Simulation summary

Q: What does r2SCAN+rVV10 give for CsInTe2 [C2/c]?
A: The average volume per atom is 42.9 Å³/atom.